First-principles data

cubic Cu₆BiO₈ in Fm-3m, cubic, neutral C interstitial, relative to the pure elements, supercell of 30 atoms; HSE06 (remark: doubtful: it includes the strain energy of another functional's geometry); ΔE_f -0.43 eV
cubic Ti₆PdIn in Pm-3, cubic, neutral Ti-on-Pd antisite, relative to the pure elements, supercell of 32 atoms; r2SCAN-L (remark: doubtful: it includes the strain energy of another functional's geometry); ΔE_f 2.06 eV
HfTiInN in P-3m1, neutral Hf-on-Ti antisite, 32-atom cell, from the pure elements; r2SCAN+SOC (remark: doubtful: it includes the strain energy of another functional's geometry); ΔE_f 0.21 eV
triclinic PdTe₄ in P-1, triclinic, neutral Pd vacancy, 30-atom supercell, Pd-rich conditions; r2SCAN+D3(BJ) (remark: doubtful: it includes the strain energy of another functional's geometry); ΔE_f 1.69 eV
Nb6Mo5Rh in C2/m, neutral Rh-on-Mo antisite (site 2 of 3), 24-atom cell, from the pure elements; r2SCAN+SOC (remark: doubtful: it includes the strain energy of another functional's geometry); ΔE_f -0.62 eV
triclinic In₂GaPAs₂ in P1, triclinic, neutral Ga-on-In antisite (site 2 of 3), relative to the pure elements, supercell of 36 atoms; HSE06 (remark: doubtful: it includes the strain energy of another functional's geometry); ΔE_f -0.11 eV
NbRh2Cu in P4/mmm, neutral B interstitial, 32-atom cell, from the pure elements; PET-OMat-S (machine-learned potential); ΔE_f 0.74 eV
scheelite-type CaSeO₄, neutral Se vacancy, relative to the pure elements, supercell of 24 atoms; PBEsol; ΔE_f 6.16 eV
trigonal HfTa₃Nb₂N₆ in P3m1, trigonal, neutral Nb vacancy (site 2 of 2), relative to the pure elements, supercell of 48 atoms; r2SCAN+SOC (remark: doubtful: it includes the strain energy of another functional's geometry); ΔE_f 2.41 eV
monoclinic Nb₅GaSb₂ in C2/c, monoclinic, neutral Sb-on-Ga antisite, relative to the pure elements, supercell of 32 atoms; PBEsol; ΔE_f 0.88 eV
La4B2N5 in C2/m, neutral B vacancy, 33-atom cell, from the pure elements; PBEsol; ΔE_f 3.45 eV
orthorhombic Ga₆P₃As₂Sb in Pmm2, orthorhombic, neutral Sb-on-P antisite (site 2 of 3), relative to the pure elements, supercell of 24 atoms; PET-OMat-S (machine-learned potential); ΔE_f 0.76 eV